Ru<sub>3</sub>Co (10-10) surface [P6<sub>3</sub>/mmc], film 4.6 angstroms in thickness by vdW-DF3-opt1 => density of states within about 0.2 eV of the Fermi level 1.708 states/eV per atom
Cs4LiNi5S8 [Cm], far pair by HISS (remark: doubtful) => net spin moment of the cell 2 μB